aminated monoclinic HfO<sub>2</sub>(001) surface carrying 3.8 μ-NH<sub>2</sub> and 3.8 μ-OH groups per nm², etch step *Hf + *OH + HF(g) + HF(g) → *Hf-F + HF(g) + H2O(g) (HF turning OH into H2O, with a second HF as the proton's relay), 1.06 nm² cell | r2SCAN+rVV10 (remark: other bonds change too; the surface is metastable, as it has a lower form) | ΔZPE of reaction (separated reactants → separated products): 0.00 eV
mono-F-terminated Si(100)-(2×1) (one F bonded to each dimer atom), etch step (*Si)2(*SiF)Si• + F2(g) → (*Si)2(*SiF)SiF + F(g) (the dangling bond taking F from F2), 1.18 nm² cell | r2SCAN+rVV10 (remark: other bonds change too) | ΔZPE of reaction (separated reactants → separated products): 0.01 eV
Al<sub>2</sub>O<sub>3</sub> glass, reaction Al-O + HCl → Al-Cl + H-O of one molecule with one Al-O bond, at one 1.76 Å bond picked for a low product, with the attacked Al bonded to 4 O, and the leaving O to 3 Al at angles of 97° and 128° to the bond | r2SCAN+rVV10 (remark: a learned potential made the glass; other bonds change too; the molecule splits at another bond first; the attacked bond doesn't fully break) | ZPE correction to ΔE<sub>rxn</sub> (relative to the separated gas molecule and glass): 0.14 eV
otherwise H-covered Si(001)-(2×1) with SB steps (rebonded), reaction Br* + H* → HBr(g) (recombinative desorption) at the two atoms of the upper terrace's last dimer (Ge-Br and Ge-H), 4.73 nm² cell | r2SCAN+rVV10 | zero-point vibrational energy (ZPVE) correction to the reaction energy for forming the separated products: -0.07 eV
α-quartz SiO2(0001) with 9.7 geminal silanols per nm², etch step (*O)2SiF2 + HCl(g) + H2O(g) → (*O)SiClF2 + *OH + H2O(g) (HCl breaking the Si-O back bond, with H2O as the proton's relay), 1.44 nm² cell | r2SCAN+rVV10 | ΔZPE of reaction (isolated reactants to isolated products): 0.13 eV
F-covered Nb(110) (7.3 F atoms per nm² on the terrace), etch step *NbO + *F → NbOF(g) (the Nb is an adatom, and takes F from the terrace), 1.23 nm² cell | r2SCAN+rVV10 (remark: the open-shell product is less sure) | zero-point energy correction to the reaction energy, products separated: -0.04 eV
hydroxyl-terminated β-Ga<sub>2</sub>O<sub>3</sub>(010), 5.8 terminal OH and 5.8 bridging OH per nm², reaction O-H* + O-Sn(NMe2)3* → (O)2Sn(NMe2)2* + HNMe2 (later ligand exchange; following O-H* + Sn(NMe2)4 → O-Sn(NMe2)3* + HNMe2; the grafted Sn is bonded to one O and one OH of the surface), 1.37 nm² cell | r2SCAN+rVV10 (remark: the initial surface has a lower form) | zero-point vibrational energy (ZPVE) correction to the reaction energy for forming the separated products: 0.08 eV
clean Cu<sub>2</sub>O(111), etch step HCl(g) → Cl (on 1 Cu) + H (on 1 O) (HCl splitting its H-Cl bond, starting over Cu and O), 1.24 nm² cell | r2SCAN+rVV10 (remark: the surface is metastable, as it has a lower form) | ΔZPE_rxn (separated reactants → product): 0.14 eV
hydroxylated bixbyite In<sub>2</sub>O<sub>3</sub>(111) surface with a bridging OH density of 3.4 nm⁻², reaction O-InMe2* + O → O-InMe(CH2)* + OH (hydrogen abstraction by a radical; following O-H* + InMe3 → O-InMe2* + CH4; the grafted In is bonded to one O and one OH of the surface), 1.78 nm² cell | r2SCAN+rVV10 | ΔZPE of reaction (separated reactants → separated products): -0.13 eV
pristine AlN(10-10) surface, etch step (*Cl)2(*N)AlCl → the surface without it + AlCl3(g) (AlCl3 leaving; once the site has reacted with 3 Cl2), 0.93 nm² cell | r2SCAN+rVV10 | zero-point energy correction to the reaction energy, products separated: -0.01 eV
Si<sub>3</sub>N<sub>4</sub> (amorphous, surface F: 4.3 nm⁻², surface NH: 4.3 nm⁻²), etch step (*N)3SiF + HF(g) + H2O(g) → (*N)2SiF2 + *NH + H2O(g) (HF breaking the Si-N back bond, with H2O as the proton's relay), at the Si that starts bonded to F at 1.58, N at 1.73, N at 1.77 and N at 1.80 Å, whose 1.77 Å bond breaks, 1.16 nm² cell | r2SCAN+rVV10 (remark: its edge-sharing tetrahedra may be unusually reactive; one patch of a glass that a learned potential made; one site of one small amorphous model; the surface is metastable, as it has a lower form) | ΔZPE of reaction (isolated reactants to isolated products): 0.13 eV
amorphous LaAlO3, reaction La-O + HF → La-F + H-O of one molecule with one La-O bond, at one 2.59 Å bond picked as typical, with the attacked La bonded to 7 O, and the leaving O to 1 Al and 3 La at angles of 92°, 99° and 102° to the bond | r2SCAN+rVV10 (remark: a learned potential made the glass; other bonds change too; the molecule falls apart with no barrier) | ZPE correction to ΔE<sub>rxn</sub> (relative to the separated gas molecule and glass): 0.11 eV
otherwise clean silicon(001)-2×1 with one carbon atom in the nearest like top site not bonded to the site, reaction GeH3* → GeH2* + H* (decomposition of an adsorbed fragment; the group's H moves to a surface Si atom that is three or more bonds from its site, and its Ge atom bonds to a surface Si atom that is bonded to its site) at the two atoms of one dimer (Si-GeH3 and Si-H), 2.36 nm² cell | r2SCAN+rVV10 (remark: a bare dimer is flat rather than buckled in some state) | zero-point vibrational energy (ZPVE) correction to the reaction energy: 0.01 eV
GeSe<sub>2</sub> glass, reaction Se-Se + HF → Se-F + H-Se of one molecule with one Se-Se bond, at one 2.36 Å bond picked as typical, with the attacked Se bonded to 1 Se and 1 Ge, and the leaving Se to 1 Ge and 1 Se at an angle of 98° to the bond | r2SCAN+rVV10 (remark: a learned potential made the glass; the attacked bond doesn't fully break) | ZPE correction to ΔE<sub>rxn</sub> (relative to the separated gas molecule and glass): -0.01 eV
bare m-ZrO<sub>2</sub>(-111), reaction Hf(NEtMe)4 → Hf(NEtMe)3* + NEtMe* (dissociative adsorption), 1.33 nm² cell | r2SCAN+rVV10 | change in zero-point energy from the separated reactants to the product: 0.03 eV
bare Rh(111) facet, reaction Si2H6 → SiH3* + SiH3* (dissociative adsorption), 0.99 nm² cell | r2SCAN+rVV10 (remark: other bonds change too; r2SCAN+rVV10's magnetism here may be an artefact) | change in zero-point energy from the separated reactants to the product: -0.18 eV
Y<sub>2</sub>Si<sub>2</sub>O<sub>7</sub> glass, reaction Si-O + H2O → Si-OH + H-O of one molecule with one Si-O bond, at one 1.62 Å bond picked as typical, with the attacked Si bonded to 4 O, and the leaving O to 1 Si and 2 Y at angles of 96° and 122° to the bond | r2SCAN+rVV10 (remark: a learned potential made the glass; other bonds change too; the molecule splits at another bond first; the attacked bond doesn't fully break) | ZPE correction to ΔE<sub>rxn</sub> (relative to the separated gas molecule and glass): 0.16 eV
ZrF<sub>4</sub>(100) in the β phase, ligand transfer F* + AlCl(CH3)2 → CH3* + AlFCl(CH3), which hands CH3 to a top Zr atom (originally bonded to 6 F; already with 2 CH3 in place of as many F), 1.54 nm² cell | r2SCAN+rVV10 (remark: the ligand ends on another atom) | ΔZPE of reaction (separated reactants → separated products): 0.01 eV